Formula & Symmetry & System & Method & Remark & Result \\
\hline
ThAl2 & Fd-3m & Ni substituting for Al, 1 in 16 & DFT (LDA) & doubtful: it includes the strain energy of another functional's geometry & substitution energy 0.00 eV \\
tetragonal zinc chloride (ZnCl2) & I-42d & (110) facet, 6.2 Å film & DFT-PBE & - & mean distance to the nearest neighbour 2.204 Å; distance between the film's outermost nuclei 5.035 Å; shortest distance between two atoms 2.121 Å \\